Simulation summary

Task: estimate the transition-state theory on rev-vdW-DF2//r2SCAN+rVV10 result for the reaction O-SiMe2(NMe2)* + H2O2 → O-SiMe2(OOH)* + HNMe2 (co-reactant's ligand exchange; following O-H* + SiMe2(NMe2)2 → O-SiMe2(NMe2)* + HNMe2; the grafted Si is bonded to one O of the surface) on α-cristobalite SiO2(101) surface with a single-silanol density of 4.9 nm⁻² (A = 1.63 nm² per surface cell) (remark: r2SCAN+rVV10 missed its lab check on barriers; a higher saddle may lie on the way; a lower path may exist).
Answer: log10 k (s⁻¹) for barrier crossing from the adsorbed state, 100 °C 1.6, log10 k (s⁻¹) for barrier crossing from the adsorbed state, 200 °C 3.9, log10 k (s⁻¹) for barrier crossing from the adsorbed state, 300 °C 5.4 and log10 k (s⁻¹) for barrier crossing from the adsorbed state, 400 °C 6.4

Task: estimate the transition-state theory on HSE06-D3(BJ)//r2SCAN+rVV10 result for the reaction SiH2* → SiH* + H* (decomposition of an adsorbed fragment; the group's H moves to a surface Si atom that is bonded to its site) bridging neighbouring atoms of two dimers in one row (Si and Si) on otherwise clean Si(001)-2×1 (2.36 nm² cell) (remark: r2SCAN+rVV10 missed its lab check on barriers; the reference surface relaxed to a lower form).
Answer: log k (base 10, s⁻¹), 400 °C 5.0, log k (base 10, s⁻¹), 600 °C 6.9, log k (base 10, s⁻¹), 800 °C 8.1 and log k (base 10, s⁻¹), 1000 °C 8.9

Q: What does transition-state theory on ωB97M-V//r2SCAN+rVV10 give for the reaction SiH3Cl(g) → SiH3* + Cl* (dissociative adsorption; SiH3 goes to the Ge atom and Cl to the Si atom) at the two atoms of one dimer (bare Si and bare Ge) on otherwise H-passivated Si(001)-2×1 surface (A = 2.36 nm² per surface cell) (remark: r2SCAN+rVV10 missed its lab check on barriers)?
A: The log10 k (s⁻¹) for barrier crossing from the adsorbed state, 800 °C is 10.4 and the log10 k (s⁻¹) for barrier crossing from the adsorbed state, 1000 °C is 10.6.

Task: estimate the transition-state theory on r2SCAN+rVV10 result for the reaction NH2* + HCOOH → O2CH* + NH3 (surface group's replacement) on beta-Si3N4 (10-10) surface, 4.5 NH2/nm² + 4.5 NH/nm² (A = 1.32 nm² per surface cell) (remark: not checked against measurements; a barrierless path may exist).
Answer: log10 k (s⁻¹) for barrier crossing from the adsorbed state, 400 °C 4.1

Q: What does transition-state theory on r2SCAN+rVV10 give for the reaction H* + H* → H2(g) (recombinative desorption) at two neighbouring top atoms (Ge-H and Ge-H) on H-covered Ge(111) (1.25 nm² cell) (remark: this method missed its lab check on barriers)?
A: The log k (base 10, s⁻¹), 300 °C is -1.7, the log k (base 10, s⁻¹), 400 °C is 0.5 and the log k (base 10, s⁻¹), 500 °C is 2.2.

Q: What does transition-state theory on rev-vdW-DF2//r2SCAN+rVV10 give for the reaction PH3(g) → PH2* + H* (dissociative adsorption) at two neighbouring atoms of a step's edge (bare Si and bare Si) on 4H-polytype SiC, (000-1) surface with bilayer steps, remaining dangling bonds terminated by H (A = 2.62 nm² per surface cell) (remark: r2SCAN+rVV10 missed its lab check on barriers; a barrierless path may exist; a spin crossing wasn't calculated)?
A: The log10 k (s⁻¹) for barrier crossing from the adsorbed state, 1100 °C is 12.4, the log10 k (s⁻¹) for barrier crossing from the adsorbed state, 1350 °C is 12.5 and the log10 k (s⁻¹) for barrier crossing from the adsorbed state, 1600 °C is 12.6.